Simulation summary

VPtS2Te2 (P2/m)
functional: r²SCAN+D3(BJ)
average V-site bond length (4 nearest neighbors): 2.386 Å